DFT results

r2SCAN, for the best-conducting or the mean polarisation gives Sn$_2$InRh$_2$ (P$\bar{3}$m1, #164) an energy ħω_pl of the lowest plasma resonance (highest-conductivity or mean polarisation) of 13.23 eV. r2SCAN+rVV10, for the best-conducting or the mean polarisation predicts that Bi$_2$NaK (P4/mmm, #123) (remark: above a zero of ε1 at 4.83 eV that is too damped to count) has an energy ħω_pl of the lowest plasma resonance (highest-conductivity or mean polarisation) of 10.62 eV. r2SCAN, for the best-conducting or the mean polarisation gives In$_2$PtLi (Fm$\bar{3}$m, #225) (remark: above a zero of ε1 at 1.92 eV that is too damped to count) an energy ħω_pl of the lowest plasma resonance (highest-conductivity or mean polarisation) of 12.35 eV. r2SCAN+D3, for the best-conducting or the mean polarisation predicts that BaN$_2$ (barium pernitride) (I4/mmm, #139) has an energy ħω_pl of the lowest plasma resonance (highest-conductivity or mean polarisation) of 3.44 eV. PBEsol, for the best-conducting or the mean polarisation predicts that WTlO$_3$ (Pm$\bar{3}$m, #221) (wavelength: 633, thickness: 200) has an energy ħω_pl of the lowest plasma resonance (highest-conductivity or mean polarisation) of 1.75 eV. r2SCAN, for the best-conducting or the mean polarisation gives HgLi$_2$Na$_6$ (I4/mmm, #139) an energy ħω_pl of the lowest plasma resonance (highest-conductivity or mean polarisation) of 6.75 eV. r2SCAN+rVV10, for the best-conducting or the mean polarisation gives IrK$_2$Se$_6$ (R$\bar{3}$, #148) (remark: above a zero of ε1 at 0.35 eV that is too damped to count) an energy ħω_pl of the lowest plasma resonance (highest-conductivity or mean polarisation) of 16.33 eV. r2SCAN, for the best-conducting or the mean polarisation predicts that GaPt$_2$Mg (Fm$\bar{3}$m, #225) has an energy ħω_pl of the lowest plasma resonance (highest-conductivity or mean polarisation) of 18.41 eV.